First-principles data

## NiMn2(PO4)3 [C2]
r²SCAN+U and HSE06 results
highest polar LO phonon frequency: 1294 cm^-1